Computed values

Calculations on PbAs2O2Te2 (R-3m) with PBE+rVV10L (remark: doubtful) yield a mean electron mass of 0.16 m_e.
With PBE, we obtain for Ga3AlN4 (Pm) a mean electron mass of 0.20 m_e.